First-principles data

AgCa3Ga2 in P4/mmm | MACE-MPA-0 (machine-learned potential) | B0 34 GPa